We ran r2SCAN+rVV10 on Hf<sub>3</sub>ZrO(021) surface [Cm] and found that its surface energy γ is 2.24 J/m2.
We ran r2SCAN+rVV10 on Cu<sub>2</sub>ZnGeTe<sub>4</sub>(123) surface [I-4] and found that its surface energy γ is 0.57 J/m2.
We ran r2SCAN on Zr<sub>3</sub>AlN(001) surface [Cmcm] and found that its surface energy γ is 1.98 J/m2.
We ran r2SCAN on NaNd<sub>3</sub>MnTi<sub>3</sub>O<sub>12</sub>(11-2) surface [P1] (remark: may be polar) and found that its surface energy γ is 1.26 J/m2.
When Ag<sub>2</sub>Al<sub>2</sub>Te<sub>3</sub>Se(001) surface [C2] is calculated with r2SCAN+rVV10, the surface energy γ is 0.47 J/m2.
We ran r2SCAN on the (01-12) surface of Li4Mg [R-3m] and found that its surface energy γ is 0.59 J/m2.
We ran r2SCAN+rVV10 on the (011) surface of Cs2P3 [Fmmm] and found that its surface energy γ is 0.30 J/m2.
We ran r2SCAN on BiPd<sub>2</sub>O<sub>4</sub>(001) surface [P-1] and found that its surface energy γ is 1.10 J/m2.
When SiO2 (amorphous) is measured, the mean surface energy is 0.259 J/m² (296 K, surface in air, HF solution calorimetry). We ran r2SCAN+rVV10 on the (40-3) surface of moganite (SiO2) [C2/c] and found that its surface energy γ is 2.09 J/m2.
When La<sub>2</sub>Pd<sub>5</sub>Cu<sub>5</sub>(130) surface [Cmmm] is calculated with r2SCAN, the surface energy γ is 1.44 J/m2.
We ran r2SCAN on the (001) surface of Ag2CdSnSe3S [Cm] and found that its surface energy γ is 0.23 J/m2.
We ran r2SCAN on LuAuGe(20-23) surface [P6<sub>3</sub>mc] and found that its surface energy γ is 1.33 J/m2.
We ran RPBE on Pd<sub>7</sub>Ag<sub>2</sub>(0001) surface [P-31m] and found that its surface energy γ is 0.95 J/m2.
When Sr<sub>3</sub>In<sub>2</sub>P<sub>4</sub>(031) surface [Pnnm] is calculated with r2SCAN, the surface energy γ is 0.70 J/m2.
We ran r2SCAN on BeZnGe<sub>2</sub>As<sub>4</sub>(110) surface [I-4] and found that its surface energy γ is 0.80 J/m2.
When BaPbSi<sub>2</sub>O<sub>6</sub>(100) surface [P2<sub>1</sub>] is calculated with r2SCAN, the surface energy γ is 0.58 J/m2.
We ran r2SCAN on the (11-21) surface of Mn2Pd7Sn3 [P-3m1] and found that its surface energy γ is 1.28 J/m2.
When Fe<sub>5</sub>Ir(021) surface [Cmmm] is calculated with r2SCAN, the surface energy γ is 2.61 J/m2.
We ran r2SCAN+rVV10 on pyrite-type RuS<sub>2</sub>(210) surface [Pa-3] (remark: may be polar) and found that its surface energy γ is 1.88 J/m2.
We ran r2SCAN on PdSi(210) surface [P2<sub>1</sub>3] and found that its surface energy γ is 0.41 J/m2.
We ran r2SCAN+rVV10 on tetragonal CaTiO<sub>3</sub>(310) surface [I4/mcm] and found that its surface energy γ is 1.50 J/m2.
When Ba<sub>2</sub>SiO<sub>4</sub>(001) surface [Pnma] is calculated with r2SCAN, the surface energy γ is 0.70 J/m2.
When KBaVO<sub>4</sub>(111) surface [Pnma] is calculated with r2SCAN, the surface energy γ is 0.56 J/m2.
We ran r2SCAN on Zr<sub>6</sub>ON<sub>2</sub>(102) surface [Pnnm] and found that its surface energy γ is 2.02 J/m2.
We ran r2SCAN on Zr<sub>5</sub>CuIn<sub>3</sub>(20-21) surface [P-62m] and found that its surface energy γ is 1.71 J/m2.
When Ni<sub>2</sub>V<sub>4</sub>O<sub>9</sub>(10-1) surface [Cc] is calculated with r2SCAN+rVV10, the surface energy γ is 1.51 J/m2.
When AlSe(11-20) surface [R3m] is calculated with r2SCAN+rVV10, the surface energy γ is 0.87 J/m2.
When ilmenite-type CdGeO<sub>3</sub>(11-23) surface is calculated with r2SCAN+rVV10, the surface energy γ is 1.18 J/m2.
When 1T-ZrTe<sub>2</sub>(0001) surface is calculated with r2SCAN+D4, the surface energy γ is 0.13 J/m2.
We ran r2SCAN on the (101) surface of TiIn [P4/mmm] and found that its surface energy γ is 1.24 J/m2.
We ran r2SCAN on Y<sub>3</sub>InO<sub>6</sub>(12-32) surface [R-3] and found that its surface energy γ is 1.47 J/m2.
When the (001) surface of Nb4SiC2 [Cmcm] is calculated with r2SCAN, the surface energy γ is 2.47 J/m2.